Computed values

Compound, Symmetry, System, Functional, Result
TiTaAl2, C2/m, +1.5% uniaxial strain along [010], r²SCAN, calculated band-gap energy 0.00 eV
GeO, "Cmc21, orthorhombic", -, rev-vdW-DF2, m_h* (harmonic average over directions) 1.162 m₀